DFT results

| formula | space group | method | formation enthalpy [eV atom⁻¹] |
|---|---|---|---|
| dysprosium nickel arsenide (Dy2Ni12As7) | P-6 | r2SCAN | -0.56 |
| barium palladium tin arsenide (Ba2Pd4SnAs3) | P-4m2 | r2SCAN | -0.80 |
| yttrium molybdenum antimonide (Y6MoSb2) | P-62m | r²SCAN+rVV10 | -0.62 |
| Co3PtTe8 | C2/m | r²SCAN+rVV10 | -0.23 |
| PbEuBr4 | R-3m | r²SCAN+rVV10 | -1.64 |
| LiNH3At | P21 | r²SCAN+rVV10 | -0.69 |
| rubidium terbium holmium selenide (Rb3TbHo2Se6) | C2/m | r²SCAN+rVV10 | -2.04 |
| yttrium manganese nickel phosphide (Y2MnNi4P3) | P-4m2 | r2SCAN | -0.96 |
| Sr-Pd-In-Bi compound Sr2Pd4In3Bi | P-4m2 | r2SCAN | -0.66 |
| tungsten molybdenum manganese boride (W2MoMnB4) | Pmm2 | r2SCAN | -0.44 |
| La-Ag-Zn compound La2AgZn | P4/mmm | r2SCAN | -0.30 |
| WFeP8 | P-31c | r2SCAN | -0.26 |